Simulation summary

[r2SCAN+rVV10] cubic V7Rh (Im-3m, no. 229), Pt replacing Rh, 1 in 4: substitution energy E_sub = -0.5 eV
[DFT (LDA)] orthorhombic PdCuSn4 (Fmmm, no. 69), Ag replacing Cu, 1 in 4 (remark: doubtful: it includes the strain energy of another functional's geometry): substitution energy E_sub = -0.3 eV
[DFT-r2SCAN] β1-Cu3Al, Co replacing Al, 1 in 8 (remark: doubtful): substitution energy E_sub = 1.3 eV
[DFT-r2SCAN] tetragonal Nb2Pd9In (P4/mmm, no. 123), Cd replacing Pd (site 4 of 4), 1 in 18: substitution energy E_sub = 1.3 eV